Computed values

Au3VS3Te [R3m, no. 160] by DFT-r2SCAN -> wavenumber of the lowest-lying optical phonon at the Brillouin zone centre (negative if imaginary) 24.91 cm^-1